r2SCAN+rVV10//rev-vdW-DF2 predicts that the reaction 3/2 [RhCl3]2(g) + 7/2 Si2H6(g) → Rh3Si4(s) + 3 SiHCl3(g) + 9 H2(g) (remark: this method missed its lab check, putting depositions too far uphill) has a ΔE_el for the reaction of -18.81 eV, a ΔG at 200 °C with each gas at 1 bar of -22.10 eV, a ΔG at 300 °C with each gas at 1 bar of -22.71 eV and a ΔG at 400 °C with each gas at 1 bar of -23.33 eV.
optB88-vdW//rev-vdW-DF2 gives the reaction 2 Ni(CH2CHCH2)Cp(g) + 31 Al(CH3)2Cl(g) → Ni2Al3(s) + 25/2 AlCp(g) + 31/2 Al(CH3)Cl2(g) + 97/2 H2(g) (remark: this method missed its lab check, putting depositions too far uphill) a ΔE_el for the reaction of 34.15 eV, a ΔG at 200 °C with each gas at 1 bar of 7.93 eV, a ΔG at 300 °C with each gas at 1 bar of 4.08 eV and a ΔG at 400 °C with each gas at 1 bar of 0.15 eV.